DFT results

a parallel bilayer of H-WTe2 on PtS2 with its upper layer shifted 5/12 of the cell's long diagonal from AbC CaC stacking (sites lettered from the bottom, anions in capitals, strained to a common lattice, AbC AbA is at 1/3) was studied in r2SCAN+rVV10 (remark: not checked against measurements), where its energy relative to AbC AbA stacking equals 7.67 meV per unit cell, its perpendicular distance between facing atomic planes of neighbouring layers equals 3.337 Å and its potential step (top vacuum minus bottom vacuum) equals 305.8 mV.